Simulation summary

C<sub>9</sub>H<sub>10</sub>BF<sub>3</sub>N<sub>3</sub>P (space group P2<sub>1</sub>)
functional: r2SCAN+rVV10 shifted to the HSE06 gap
refractive index in the long-wavelength limit: 1.73
ion-clamped dielectric constant: 3.00
index of refraction at 589 nm: 1.78
optical birefringence (λ → ∞): 0.216
optical birefringence at 589 nm: 0.244
Abbe value: 23

TlNiInF6 (space group P312)
functional: r2SCAN+U shifted to the HSE06 gap
refractive index in the long-wavelength limit: 1.57
ion-clamped dielectric constant: 2.45
index of refraction at 589 nm: 1.59
optical birefringence (λ → ∞): 0.005
optical birefringence at 589 nm: 0.004
Abbe value: 40

H6 Na3 Rh1 (space group Pnma)
functional: r2SCAN shifted to the HSE06 gap
refractive index in the long-wavelength limit: 1.81
ion-clamped dielectric constant: 3.27
index of refraction at 589 nm: 1.86
optical birefringence (λ → ∞): 0.025
optical birefringence at 589 nm: 0.031
Abbe value: 24

Ca4Mg4Fe3H22 (space group P-43m)
functional: r2SCAN shifted to the HSE06 gap
refractive index in the long-wavelength limit: 1.97
ion-clamped dielectric constant: 3.87
index of refraction at 589 nm: 2.01
Abbe value: 32
threshold energy for direct absorption of 1 per micrometer: 4.17 eV
calculated absorption onset relative to the band gap: 0.36 eV

Lu2CuO4 (space group I4/mmm)
functional: r2SCAN shifted to the HSE06 gap
refractive index in the long-wavelength limit: 2.24
ion-clamped dielectric constant: 5.01
index of refraction at 589 nm: 2.37
optical birefringence (λ → ∞): 0.447
optical birefringence at 589 nm: 0.602
Abbe value: 9.9

Cs1 F6 Rh1 Tl1 (space group P312)
functional: r2SCAN shifted to the HSE06 gap
refractive index in the long-wavelength limit: 2.86
ion-clamped dielectric constant: 8.17
optical birefringence (λ → ∞): 1.657
optical birefringence at 589 nm: 1.171
threshold energy for direct absorption of 1 per micrometer: 0.97 eV
calculated absorption onset relative to the band gap: 0.00 eV

LuOI (space group P4/nmm)
functional: r2SCAN+rVV10 shifted to the HSE06 gap
refractive index in the long-wavelength limit: 2.17
ion-clamped dielectric constant: 4.71
index of refraction at 589 nm: 2.23
optical birefringence (λ → ∞): 0.133
optical birefringence at 589 nm: 0.151
Abbe value: 27

C<sub>9</sub>H<sub>8</sub>BrNO<sub>2</sub> (space group P-1)
functional: r2SCAN+rVV10 shifted to the HSE06 gap
refractive index in the long-wavelength limit: 1.98
ion-clamped dielectric constant: 3.93
index of refraction at 589 nm: 2.19
optical birefringence (λ → ∞): 0.851
optical birefringence at 589 nm: 1.239
threshold energy for direct absorption of 1 per micrometer: 2.78 eV